Compound, Symmetry, Case, Theory, Remark, Result
beta-silicon nitride, P63/m, "P dopant on a Si site, spin magnetic moments of 0 and 1 μB in charge states +1 and 0, respectively", HSE06, one charge is never the lowest (negative U); such values missed their lab check, "E_rel (q = +1, from the q = 0 geometry) 1.96 eV; Huang-Rhys parameter for charge state +1, from the relaxed geometry of charge state 0 30; ħΩ (charge +1, +1/0 configuration coordinate) 61 meV; ħΩ (charge 0, +1/0 configuration coordinate) 55 meV; photoluminescence linewidth at 0 K for recombination of a valence-band hole with the defect in charge state 0 0.87 eV"
monoclinic InGaZnO4 (IGZO), P2/m, "Zn antisite on the In site, ordered-cation cell, In site, coordination number 6 (O), d_avg = 2.19 Å, M = 1 μB (q = 0), M = 0 μB (q = -1), metastable at q = -1", r2SCAN, from an extrapolated curve; such values missed their lab check, "E_rel (q = 0, from the q = -1 geometry) 0.37 eV; Huang-Rhys parameter for charge state 0, from the relaxed geometry of charge state -1 7.2"
c-silicon, -, "B-vacancy complex, spin magnetic moments of 1 and 2 μB in charge states 0 and -1, respectively", HISS, the spin is unsure; such values missed their lab check, "E_rel (q = 0, from the q = -1 geometry) 0.16 eV; Huang-Rhys parameter for charge state 0, from the relaxed geometry of charge state -1 12; ħΩ (charge 0, 0/-1 configuration coordinate) 14 meV; E_rel (q = -1, from the q = 0 geometry) 0.29 eV; Huang-Rhys parameter for charge state -1, from the relaxed geometry of charge state 0 18; ħΩ (charge -1, 0/-1 configuration coordinate) 16 meV"
4H-SiC, P63mc, "B on C's site, on the quasi-cubic site of C, net spin 1 μB at charge 0 and 0 μB at charge -1", r2SCAN, such values missed their lab check, "E_rel (q = 0, from the q = -1 geometry) 0.19 eV; Huang-Rhys parameter for charge state 0, from the relaxed geometry of charge state -1 2.7; ħΩ (charge 0, 0/-1 configuration coordinate) 53 meV; E_rel (q = -1, from the q = 0 geometry) 0.32 eV; Huang-Rhys parameter for charge state -1, from the relaxed geometry of charge state 0 4.3; ħΩ (charge -1, 0/-1 configuration coordinate) 65 meV"
α-alumina, R-3c, "Rh in an interstitial position, spin magnetic moments of 0 and 1 μB in charge states -1 and -2, respectively", r2SCAN, the same atoms are lower as another defect; such values missed their lab check, "E_rel (q = -1, from the q = -2 geometry) 1.59 eV; Huang-Rhys parameter for charge state -1, from the relaxed geometry of charge state -2 40; ħΩ (charge -1, -1/-2 configuration coordinate) 33 meV; ħΩ (charge -2, -1/-2 configuration coordinate) 29 meV; photoluminescence linewidth at 0 K for recombination of a valence-band hole with the defect in charge state -2 0.65 eV"
wurtzite gallium nitride, P63mc, "O in an interstitial position, net spin moment: 1 μB for charge -1, 0 μB for charge -2, metastable defect configuration for charge -2", HISS, one charge is never the lowest (negative U); such values missed their lab check, "E_rel (q = -1, from the q = -2 geometry) 1.33 eV; Huang-Rhys parameter for charge state -1, from the relaxed geometry of charge state -2 34; ħΩ (charge -1, -1/-2 configuration coordinate) 36 meV; E_rel (q = -2, from the q = -1 geometry) 1.56 eV; Huang-Rhys parameter for charge state -2, from the relaxed geometry of charge state -1 39; ħΩ (charge -2, -1/-2 configuration coordinate) 37 meV"
sinoite (disilicon dinitride oxide), -, "H in an interstitial position, spin magnetic moments of 0 and 1 μB in charge states +1 and 0, respectively", HISS, a lower electronic state was found; one charge is never the lowest (negative U); such values missed their lab check, "E_rel (q = +1, from the q = 0 geometry) 5.43 eV"
beta-gallium oxide, -, "N in an interstitial position, spin magnetic moments of 1 and 0 μB in charge states +4 and +3, respectively", DD-r2SCAN, the same atoms are lower as another defect; such values missed their lab check, "E_rel (q = +4, from the q = +3 geometry) 1.84 eV; Huang-Rhys parameter for charge state +4, from the relaxed geometry of charge state +3 45; ħΩ (charge +4, +4/+3 configuration coordinate) 37 meV; E_rel (q = +3, from the q = +4 geometry) 2.18 eV; Huang-Rhys parameter for charge state +3, from the relaxed geometry of charge state +4 43; ħΩ (charge +3, +4/+3 configuration coordinate) 48 meV"
baddeleyite-type hafnium oxide, -, "missing O atom neighboring a F dopant on an O site, O sites with 3 Hf ligands, mean bond length 2.08 Å, and 3 Hf ligands, mean bond length 2.08 Å, net spin moment 1 μB when the charge is +2 and 0 μB when it is +1, metastable geometry at charge +1", HSE06, the pair isn't bound at some charges; such values missed their lab check, "E_rel (q = +2, from the q = +1 geometry) 1.10 eV; Huang-Rhys parameter for charge state +2, from the relaxed geometry of charge state +1 37; ħΩ (charge +2, +2/+1 configuration coordinate) 25 meV; E_rel (q = +1, from the q = +2 geometry) 1.02 eV; Huang-Rhys parameter for charge state +1, from the relaxed geometry of charge state +2 35; ħΩ (charge +1, +2/+1 configuration coordinate) 23 meV"
alpha-quartz silica, -, "Y dopant on a Si site, spin magnetic moments of 1 and 0 μB in charge states 0 and -1, respectively", HSE06, it has rearranged away from the named sites; such values missed their lab check, "E_rel (q = 0, from the q = -1 geometry) 0.94 eV; E_rel (q = -1, from the q = 0 geometry) 2.68 eV"
cubic C (carbon), Fd-3m, "substitutional F, spin magnetic moments of 0 and 1 μB in charge states +1 and 0, respectively", DD-r2SCAN, such values missed their lab check, "E_rel (q = +1, from the q = 0 geometry) 0.18 eV; Huang-Rhys parameter for charge state +1, from the relaxed geometry of charge state 0 3.8; ħΩ (charge +1, +1/0 configuration coordinate) 47 meV; E_rel (q = 0, from the q = +1 geometry) 0.35 eV; Huang-Rhys parameter for charge state 0, from the relaxed geometry of charge state +1 5.5; ħΩ (charge 0, +1/0 configuration coordinate) 64 meV"
hafnon (hafnium silicate), -, "H in an interstitial position, spin magnetic moments of 1 and 0 μB in charge states 0 and -1, respectively", DD-r2SCAN, one charge is never the lowest (negative U); such values missed their lab check, "E_rel (q = 0, from the q = -1 geometry) 2.19 eV; E_rel (q = -1, from the q = 0 geometry) 2.80 eV"
monoclinic zirconia, P21/c, "Os dopant on a Zr site, net spin moment: 0 μB for charge -2, 1 μB for charge -3, metastable defect configuration for charge -2", HISS, a lower electronic state was found; one charge is never the lowest (negative U); such values missed their lab check, "E_rel (q = -2, from the q = -3 geometry) 2.17 eV"
HfZrO4, Pc, "Mn on Hf's site, net spin 2 μB at charge +1 and 3 μB at charge 0", HISS, the spin is unsure; may be a broken-symmetry spin state; such values missed their lab check, "E_rel (q = +1, from the q = 0 geometry) 1.30 eV; Huang-Rhys parameter for charge state +1, from the relaxed geometry of charge state 0 41; ħΩ (charge +1, +1/0 configuration coordinate) 27 meV; E_rel (q = 0, from the q = +1 geometry) 1.29 eV; Huang-Rhys parameter for charge state 0, from the relaxed geometry of charge state +1 39; ħΩ (charge 0, +1/0 configuration coordinate) 29 meV"
wurtzite aluminum nitride, -, "C in an interstitial position, spin magnetic moments of 1 and 2 μB in charge states +1 and 0, respectively", HISS, the spin is unsure; such values missed their lab check, "E_rel (q = +1, from the q = 0 geometry) 1.18 eV; Huang-Rhys parameter for charge state +1, from the relaxed geometry of charge state 0 18; ħΩ (charge +1, +1/0 configuration coordinate) 61 meV; E_rel (q = 0, from the q = +1 geometry) 1.09 eV; Huang-Rhys parameter for charge state 0, from the relaxed geometry of charge state +1 15; ħΩ (charge 0, +1/0 configuration coordinate) 66 meV"
zinc-blende GaAs, F-43m, "Pt on Ga's site, net spin 1 μB at charge 0 and 0 μB at charge -1", HISS, the spin is unsure; a lower electronic state was found; such values missed their lab check, "E_rel (q = 0, from the q = -1 geometry) 0.21 eV; Huang-Rhys parameter for charge state 0, from the relaxed geometry of charge state -1 19; ħΩ (charge 0, 0/-1 configuration coordinate) 11 meV; E_rel (q = -1, from the q = 0 geometry) 0.17 eV; Huang-Rhys parameter for charge state -1, from the relaxed geometry of charge state 0 16; ħΩ (charge -1, 0/-1 configuration coordinate) 10 meV"